Calculations on Ga2Ta2N (P63/mmc) (slab: large) with r2SCAN meta-GGA yield an adsorption energy of H by r2SCAN of -0.27 eV.
With r2SCAN meta-GGA, we obtain for the (112) face of NiCu3Te4 (I-42m) (slab: large) an adsorption energy of H by r2SCAN of 0.04 eV, an adsorption energy of OOH by r2SCAN of 4.12 eV and an adsorption energy of H less that of OOH by r2SCAN of -4.08 eV.
Calculations on the (311) face of TaTiGe4 (F222) (slab: large) with r2SCAN meta-GGA yield an adsorption energy of H by r2SCAN of -0.26 eV.
With r2SCAN meta-GGA, we obtain for the (11-20) face of Bi3Pt2Ni (P63/mmc) an adsorption energy of H by r2SCAN of -0.37 eV, an adsorption energy of S by r2SCAN of -0.94 eV and an adsorption energy of H less that of S by r2SCAN of 0.57 eV.
Calculations on the (012) surface of CoNi3Si4 (P21/m) with r2SCAN meta-GGA yield an adsorption energy of H by r2SCAN of -0.73 eV, an adsorption energy of CO by r2SCAN of -1.46 eV and an adsorption energy of H less that of CO by r2SCAN of 0.73 eV.
Calculations on the (001) face of Sn2Zn9Ni12Ge (Cm) (slab: large) with r2SCAN meta-GGA yield an adsorption energy of H by r2SCAN of -0.34 eV, an adsorption energy of O by r2SCAN of 0.84 eV and an adsorption energy of H less that of O by r2SCAN of -1.17 eV.
Calculations on the (001) face of TlAu6Pd (I4/mmm) (slab: large) with r2SCAN meta-GGA yield an adsorption energy of H by r2SCAN of 0.05 eV, an adsorption energy of O by r2SCAN of 1.52 eV and an adsorption energy of H less that of O by r2SCAN of -1.47 eV.
Calculations on the (100) face of Zr3HfO (Pm-3m) with r2SCAN meta-GGA yield an adsorption energy of H by r2SCAN of -0.95 eV.
Calculations on the (010) surface of CuAsTe (Pnma) (slab: large) with r2SCAN meta-GGA yield an adsorption energy of H by r2SCAN of -0.28 eV.
Calculations on the (210) face of NiTiGe (Pnma) (slab: large) with r2SCAN meta-GGA yield an adsorption energy of H by r2SCAN of -0.99 eV.
Calculations on the (001) face of ZnCdNi6B4 (Cm) with r2SCAN meta-GGA yield an adsorption energy of H by r2SCAN of -0.36 eV, an adsorption energy of CH3 by r2SCAN of 0.45 eV and an adsorption energy of H less that of CH3 by r2SCAN of -0.81 eV.
Calculations on Zn4Cu4Ca3 (I-43m) with r2SCAN meta-GGA yield an adsorption energy of H by r2SCAN of -0.74 eV, an adsorption energy of CH3 by r2SCAN of 0.11 eV and an adsorption energy of H less that of CH3 by r2SCAN of -0.85 eV.
With r2SCAN meta-GGA, we obtain for NiP (Cmc21) (slab: large) an adsorption energy of H by r2SCAN of -0.21 eV and an adsorption energy of H less that of S by r2SCAN of 0.31 eV.
With r2SCAN meta-GGA, we obtain for the (010) face of IrBaSb2 (Cmcm) an adsorption energy of H by r2SCAN of -0.13 eV, an adsorption energy of CO by r2SCAN of -0.36 eV and an adsorption energy of H less that of CO by r2SCAN of 0.23 eV.
With r2SCAN meta-GGA, we obtain for the (310) face of Zr4YN4 (I4/m) an adsorption energy of H by r2SCAN of -0.81 eV.
With r2SCAN meta-GGA, we obtain for the (011) face of Co4Ge3As (Pm) (slab: large) an adsorption energy of H by r2SCAN of -0.42 eV, an adsorption energy of S by r2SCAN of -1.23 eV and an adsorption energy of H less that of S by r2SCAN of 0.81 eV.
Calculations on the (01-12) face of Al10Ag6B (R3m) (slab: large) with r2SCAN meta-GGA yield an adsorption energy of H by r2SCAN of -0.14 eV, an adsorption energy of N by r2SCAN of -1.73 eV and an adsorption energy of H less that of N by r2SCAN of 1.59 eV.
Calculations on the (0001) surface of Ni5Ir10Au3 (P-3m1) (slab: large) with r2SCAN meta-GGA yield an adsorption energy of H by r2SCAN of 0.12 eV, an adsorption energy of O by r2SCAN of 1.89 eV and an adsorption energy of H less that of O by r2SCAN of -1.77 eV.
Calculations on AlTi3GeSi4 (Cmc21) (slab: large) with r2SCAN meta-GGA yield an adsorption energy of H by r2SCAN of -0.43 eV.
With r2SCAN meta-GGA, we obtain for the (201) face of Ga2Pd5Ge (Pbam) (slab: large) an adsorption energy of H by r2SCAN of -0.38 eV, an adsorption energy of S by r2SCAN of -1.19 eV and an adsorption energy of H less that of S by r2SCAN of 0.81 eV.
With r2SCAN meta-GGA, we obtain for the (001) face of Al5Be10Au16Cu4Ir10 (I4/m) (slab: large) an adsorption energy of H by r2SCAN of 0.00 eV, an adsorption energy of O by r2SCAN of 1.75 eV and an adsorption energy of H less that of O by r2SCAN of -1.75 eV.
Calculations on the (10-11) face of Ga4Pt3Fe (R3) (slab: large) with r2SCAN meta-GGA yield an adsorption energy of H by r2SCAN of -0.05 eV, an adsorption energy of O by r2SCAN of -0.44 eV and an adsorption energy of H less that of O by r2SCAN of 0.38 eV.
With r2SCAN meta-GGA, we obtain for the (001) face of Al4GaNiCoZr (I4mm) (slab: large) an adsorption energy of H by r2SCAN of -0.58 eV, an adsorption energy of N by r2SCAN of -1.92 eV and an adsorption energy of H less that of N by r2SCAN of 1.34 eV.
With r2SCAN meta-GGA, we obtain for the (001) face of Pt5HfSb2 (I4/mmm) (slab: large) an adsorption energy of H by r2SCAN of 0.60 eV, an adsorption energy of OH by r2SCAN of 1.03 eV and an adsorption energy of H less that of OH by r2SCAN of -0.43 eV.
Calculations on the (011) face of orthorhombic NiGe (slab: large) with r2SCAN meta-GGA yield an adsorption energy of H by r2SCAN of -0.19 eV, an adsorption energy of CO by r2SCAN of -1.04 eV and an adsorption energy of H less that of CO by r2SCAN of 0.85 eV.
With r2SCAN meta-GGA, we obtain for the (10-11) surface of IrGe4 (P3121) (slab: large) an adsorption energy of H by r2SCAN of -0.47 eV, an adsorption energy of OOH by r2SCAN of 2.84 eV and an adsorption energy of H less that of OOH by r2SCAN of -3.31 eV.
Calculations on the (001) face of Pd2Zr3Hf (P4mm) (slab: large) with r2SCAN meta-GGA yield an adsorption energy of H by r2SCAN of -0.25 eV.
With r2SCAN meta-GGA, we obtain for the (100) face of Zr3YN4 (Pm-3m) an adsorption energy of H by r2SCAN of -0.58 eV.
Calculations on the (001) surface of CuInPb2 (I4/mcm) (slab: large) with r2SCAN meta-GGA yield an adsorption energy of H by r2SCAN of 0.77 eV.
With r2SCAN meta-GGA, we obtain for the (10-11) face of Bi8Pd3Rh (R-3) (slab: large) an adsorption energy of H by r2SCAN of -0.01 eV, an adsorption energy of CO by r2SCAN of -1.12 eV and an adsorption energy of H less that of CO by r2SCAN of 1.11 eV.
Calculations on the (112) face of NiB (I41/amd) (slab: large) with r2SCAN meta-GGA yield an adsorption energy of H by r2SCAN of -0.31 eV, an adsorption energy of N by r2SCAN of -0.74 eV and an adsorption energy of H less that of N by r2SCAN of 0.42 eV.
Calculations on Cu4NiGe (P21/m) (slab: large) with r2SCAN meta-GGA yield an adsorption energy of H by r2SCAN of -0.37 eV.